- amorphous SiO2 with 4.1 OH per nm², reaction O-SiH2(NEt2)* + H2O → O-SiH2(OH)* + HNEt2 (co-reactant's ligand exchange; following O-H* + SiH2(NEt2)2 → O-SiH2(NEt2)* + HNEt2; the grafted Si is bonded to one O of the surface), 1.45 nm² cell: RPBE//r2SCAN+rVV10 (remark: not checked against measurements; one patch of a glass that a learned potential made) adsorption energy before reaction, E(adsorbed) − E(separated) -0.13 eV, energy of reaction between isolated reactants and isolated products -0.82 eV
- AlB2-type ZrB2 [P6/mmm], r2SCAN structure: PBEsol + Boltzmann transport with a constant relaxation time (remark: the same calculation in r2SCAN missed its lab check on Hall coefficients for a constant mean free path) ordinary Hall coefficient R$_{0}$ at 295 K in a weak field parallel to a (negative for electron-like carriers) -23.9 ×10⁻¹⁰ m³/C, ordinary weak-field Hall coefficient at 295 K with the field along the c axis (negative for electron-like carriers) -14.7 ×10⁻¹⁰ m³/C, direction-averaged ordinary low-field Hall coefficient R$_{H}$ at 295 K (negative for electrons) -20.8 ×10⁻¹⁰ m³/C
- t-phase HfO$_{2}$ (space group P42/nmc), clamped to the polar phase's (111) plane at 0% biaxial strain, in its own lowest orientation: GGA-PBEsol (remark: not checked against measurements) smallest of the three pseudocubic lattice parameters 5.042 Å, intermediate-length cell edge in the pseudocubic setting 5.043 Å, length of the longest pseudocubic cell edge 5.175 Å
- clean Si-Co-Si trilayer-terminated CoSi$_{2}$(111), surface Co atom (bonded to 7 Si, and to Hf of the adsorbate; 0.5 Å below the adsorbate-free surface's top heavy atom) beside intact adsorbed HfCl4, coverage 0.91 per nm²: r2SCAN on r2SCAN+rVV10 geometries (remark: at best metastable, as a reacted form is lower) Bader atomic charge q(Co) in the electronic ground state -1.21 e, Bader atomic charge q(Co) in the core-hole final state, hole charge counted -0.92 e
- polar orthorhombic Hf$_{0.5}$Zr$_{0.5}$O$_{2}$ with Ti substituting for 25% of the cations, stress-free, one quasi-random Hf12Zr12Ti8O64 cell: GGA-PBEsol (remark: not checked against measurements) unit-cell parameter a 5.206 Å, b-axis lattice constant 4.951 Å, c 4.995 Å
- Al$_{2}$SiO$_{5}$ on (0001) GaN, Si atom (bonded to 4 O at 1.56 to 1.73 Å; 4.8 Å into the amorphous Al2SiO5 from the interface at the N face (000-1) of GaN) in a stack: HSE06 ΔSCF (remark: atoms' shifts narrowly missed their lab check; one small model of the interface; the frozen core made Si's shifts 12% too large in test molecules) Si 2p binding energy shift relative to the average inside the amorphous Al$_{2}$SiO$_{5}$ -0.12 eV
- [Fe(NH$_{3}$)$_{3}$(H$_{2}$O)$_{3}$]²⁺ in aqueous solution, octahedral, quintet: ωB97M-V/SMD//B3LYP-D4 with 12 explicit outer waters total IAO charge of the explicit outer hydration shell 0.35 e
- second transition state in the aqueous cleavage of the Si-N bond of Si(NH2)2-NH in the ring Si(NH2)2NH(SiH2NH)2 (a cluster model of silicon nitride) by HF, 3 further explicit waters, etchant at 1 mol/L, associative path; at this point: H transfer: ωB97M-V/SMD//B3LYP-D4 Si-N WBO (bond to leaving group) 0.74, intrinsic atomic orbital (IAO) charge on the Si center 1.76 e, net atomic charge of the leaving N from IAO population analysis -1.19 e
- amorphous In-Ga-Zn-O (In:Ga:Zn = 1:1:4), Ga atom (bonded to 4 O; 2.97 Å from the defect) at an O vacancy (charge +2; the missing O was bonded to 2 Ga and 1 Zn; nearest metals Zn at 2.6 Å, Ga at 3.0 Å, Zn at 3.1 Å, Ga at 3.1 Å and In at 3.1 Å): HSE06 on r2SCAN geometries (remark: such values missed their lab check; a learned potential made the glass; includes a lasting rearrangement of the glass) C_Q (e²qQ/h) of ⁷¹Ga 20.1 MHz
- AlMe2Cl adsorbed on bare θ-TaN(0001), ending in Ta, coverage 1.12 per nm², reacted: split into AlC2H4 (on Ta), 2 × H (on Ta) and Cl (on Ta), 1 Al-Cl and 2 C-H bonds opened: vdW-DF2 (remark: the same calculation in r2SCAN+rVV10 missed its lab check; counts from the monomer, though the vapour can be largely dimers; the surface is metastable, as it has a lower form; other products may be lower) energy of reactive adsorption from the gas phase, negative for exothermic adsorption -4.11 eV
- gas-phase reaction HfF(OMe)3 → HfF(OMe)2 + OMe: ωB97M-V//PBE0-D3(BJ) (remark: not checked against measurements) bond dissociation enthalpy (BDE) at 298 K 489.1 kJ mol⁻¹, free energy change ΔG for the reaction at 298 K, 1 bar 432 kJ mol⁻¹, free energy change ΔG for the reaction at 500 K, 1 bar 390 kJ mol⁻¹, free energy change ΔG for the reaction at 700 K, 1 bar 348 kJ mol⁻¹
- Si(100)-(2×1), with one F on each dimer atom, etch step F2(g) → F (on a further Si) + F (on its neighbour Si and a further Si), with the surface's Si-Si parted (the first reaction of F2 near the Ge-Si back bond of (*Si)2GeF2; once the site has reacted with 1 F2; Ge in place of the reacting Si atom), 1.18 nm² cell: transition-state theory on HSE06-D3(BJ)//r2SCAN+rVV10 (remark: r2SCAN+rVV10 missed its lab check on barriers; another bond may react more easily; the saddle may be that of another motion) log10 of the rate per empty site in s⁻¹ for gas-phase reactant at 1 Torr crossing the barrier at 25 °C 2.5, log10 of the rate per empty site in s⁻¹ for gas-phase reactant at 1 Torr crossing the barrier at 250 °C 2.9, log10 of the rate per empty site in s⁻¹ for gas-phase reactant at 1 Torr crossing the barrier at 600 °C 3.3
- alpha-Al$_{2}$O$_{3}$, silicon in an interstitial position, with the pure elements as reservoirs: r2SCAN with HSE06 band edges (remark: a lower state may be missing; an unsure finite-size correction; not checked against measurements) defect formation enthalpy with the Fermi energy at midgap 6.37 eV, favoured charge state with the Fermi energy at the middle of the band gap 3 e
- the reaction cyclo[CCCHCHCHCH]* → CHCHCHCCCH* on Si-terminated hexagonal MoSi2(10-11): harmonic transition-state theory on rev-vdW-DF2 (remark: this method missed its lab check on barriers) log10 of the forward rate constant in s⁻¹ at 200 °C -6.2, log10 of the forward rate constant in s⁻¹ at 300 °C -2.9, log10 of the forward rate constant in s⁻¹ at 400 °C -0.6, log10 of the reverse rate coefficient in s⁻¹ at 300 °C 2.9
- hcp Ru [P6$_{3}$/mmc], vacancy-assisted diffusion of substitutional silver on ruthenium sites, path: the lowest for long-range travel: GGA-PBEsol (remark: a rival form or path lies close; this method missed its lab check) volume of migration, defined as +∂E$_{m}$/∂p 2.5 Å3, strain derivative of the migration barrier for biaxial strain in the (001) plane (tensile positive) -102 meV/%, (∂E$_{m}$/∂ε)_min over orientations, uniaxial stress along [100], tension positive -72 meV/%, highest change in migration barrier per unit tensile strain over all orientations, uniaxial stress along [100] 13 meV/%
- the gas-phase dissociation GeH(NMe2)⁺ → Ge(NMe2)⁺ + H: ωB97M-V//ωB97X-D3(BJ) (remark: not checked against measurements) ΔE of dissociation at 0 K 1.01 eV